{"compound": "gas-phase reaction e + SiH(CF3) → Si(CF3)⁺ + H + 2e with rearrangement of the fragment ion", "method": "ωB97M-V//ωB97X-D3(BJ)", "remark": "not checked against measurements", "0 K thermochemical limit for the reaction [eV]": 9.68}
{"compound": "ionizing collision of an electron with a free SiHBrI2 molecule producing SiHI2 + Br⁺ + 2e", "method": "B2GP-PLYP-D3(BJ)//ωB97X-D3(BJ)", "remark": "not checked against measurements", "0 K thermochemical limit for the reaction [eV]": 15.37}
{"compound": "gas-phase DEA pathway of TiF3(OH) with TiF3⁻ as the ionic fragment and OH as the neutral fragment", "method": "ωB97M-V//ωB97X-D3(BJ)", "remark": "not checked against measurements", "0 K thermochemical limit for the reaction [eV]": 3.36}
{"compound": "loss of F⁻ from C2F5Cl on gas-phase electron attachment to leave neutral CF3CFCl", "system": "parent molecule: chloropentafluoroethane", "method": "PBE0-D3(BJ)//ωB97X-D3(BJ)", "remark": "not checked against measurements", "0 K thermochemical limit for the reaction [eV]": 1.56}
{"compound": "gas-phase dissociative ionization e⁻ + Ga(O)Me → GaMe + O⁺ + 2 e⁻", "method": "CCSD(T)//ωB97X-D3(BJ)", "remark": "not checked against measurements", "0 K thermochemical limit for the reaction [eV]": 17.95}
{"compound": "the gas-phase dissociative ionization e⁻ + TaCl4(OEt) → TaCl3(OEt) + Cl⁺ + 2 e⁻", "method": "B2GP-PLYP-D3(BJ)//ωB97X-D3(BJ)", "remark": "not checked against measurements", "0 K thermochemical limit for the reaction [eV]": 16.90}
{"compound": "the gas-phase ion-pair formation e⁻ + CH2FCF2 → C2HF3⁺ + H⁻ + e⁻", "system": "parent molecule: 1,1,2-trifluoroethyl radical", "method": "B2GP-PLYP-D3(BJ)//ωB97X-D3(BJ)", "remark": "not checked against measurements", "0 K thermochemical limit for the reaction [eV]": 11.23}
{"compound": "gas-phase dissociative electron attachment e⁻ + CdMe2 → CdMe⁻ + CH3", "method": "CCSD(T)//ωB97X-D3(BJ)", "remark": "not checked against measurements", "0 K thermochemical limit for the reaction [eV]": 1.69}
{"compound": "gas-phase dissociative electron capture by [GeH2(py)] producing [GeH2]⁻ and neutral pyridine", "system": "py: pyridine", "method": "B2GP-PLYP-D3(BJ)//ωB97X-D3(BJ)", "remark": "not checked against measurements", "0 K thermochemical limit for the reaction [eV]": 0.09}
{"compound": "the gas-phase dissociative ionization e⁻ + Hf(SiH3)(OMe)3 → Hf(OMe)3⁺ + SiH3 + 2 e⁻", "method": "r2SCAN-D4//ωB97X-D3(BJ)", "remark": "not checked against measurements", "0 K thermochemical limit for the reaction [eV]": 8.72}
{"compound": "gas-phase electron-impact dissociative ionization e + NiCl2(C2H4) → NiCl2⁺ + C2H4 + 2e", "method": "B2GP-PLYP-D3(BJ)//ωB97X-D3(BJ)", "remark": "not checked against measurements; a ground state's spin is unsure", "0 K thermochemical limit for the reaction [eV]": 12.05}
{"compound": "the gas-phase dissociative electron attachment e⁻ + HfCpCl2 → HfCpCl⁻ + Cl", "method": "r2SCAN-D4//ωB97X-D3(BJ)", "remark": "not checked against measurements", "0 K thermochemical limit for the reaction [eV]": 4.68}
{"compound": "the gas-phase dissociative electron attachment e⁻ + ZnH(OtBu) → ZnH + OtBu⁻", "method": "CCSD(T)//ωB97X-D3(BJ)", "remark": "not checked against measurements", "0 K thermochemical limit for the reaction [eV]": 2.23}
{"compound": "gas-phase DEA pathway of Co(CO)(NO)(PF3) with Co(CO)(PF3)⁻ as the ionic fragment and NO as the neutral fragment", "method": "ωB97M-V//ωB97X-D3(BJ)", "remark": "not checked against measurements; spin-contaminated; a ground state's spin is unsure", "0 K thermochemical limit for the reaction [eV]": 0.81}
{"compound": "the gas-phase dissociative ionization e⁻ + YMe2(OH) → YMe(OH) + CH3⁺ + 2 e⁻", "method": "PBE0-D3(BJ)//ωB97X-D3(BJ)", "remark": "not checked against measurements", "0 K thermochemical limit for the reaction [eV]": 12.63}
{"compound": "the gas-phase dissociative ionization e⁻ + TiCp(OH) → Ti(OH)⁺ + Cp + 2 e⁻", "method": "CCSD(T)//ωB97X-D3(BJ)", "remark": "not checked against measurements", "0 K thermochemical limit for the reaction [eV]": 11.33}